Simulation summary

crystal & case & functional & remark & result \\
\hline
a-In–O–Ga–Zn (16.1 at.% In, 58.1 at.% O, 16.1 at.% Ga and 9.7 at.% Zn) & - & r²SCAN+rVV10 & a learned potential made the glass; this method failed its lab check; its conductivities tend to be low & Allen-Feldman thermal conductivity at 600 K 0.872 W/m·K \\
amorphous HfSiO4 & Cd on Si's site & hybrid DFT (HSE06) & this method failed its lab check; a learned potential made the glass & site-to-site standard deviation of the ε(0/-1) transition level relative to the valence band maximum 0.19 eV; site-to-site standard deviation of the ε(-1/-2) transition level relative to the valence band maximum 0.48 eV; site-to-site standard deviation of the ε(0/-2) transition level relative to the valence band maximum 0.29 eV \\